First-principles data

Q: What does DFT (r2SCAN) give for L12 NbCo3 (Pm-3m)?
A: The bulk elastic modulus is 257 GPa.